[r2SCAN meta-GGA] Ta (space group P42/mnm), C migration by the interstitial mechanism, at the highest saddle for diffusion in three dimensions, C next to 5 Ta: vibrational energy ħω of C in the fixed host (lower of two modes across the path) = 58 meV, vibrational energy ħω of C in the fixed host (higher of two modes across the path) = 94 meV
[r2SCAN meta-GGA] TiN (space group Fm-3m), C trapped at a vacancy of Ti, C next to 1 N, host N displaced off the lattice sites: vibrational energy ħω of C in the fixed host (lowest of three modes) = 79 meV, vibrational energy ħω of C in the fixed host (middle of three modes) = 79 meV, vibrational energy ħω of C in the fixed host (highest of three modes) = 151 meV